DFT results

Formula; Space group; Case; Theory; Remark; Highest zone-center phonon [cm⁻¹]
Cd2HgTe4Zn; #156; [0001], [11-20] shear strain component = +4.5%; r2SCAN meta-GGA; without LO-TO splitting; 177
Ag2S4SnZn; #121; -; DFT-LDA; without LO-TO splitting; 332
AuIn2AsTe2; I-4m2; -; LDA+SOC; without LO-TO splitting; 207
AgCa8Cd3; #89; -; DFT (PBEsol); without LO-TO splitting; 164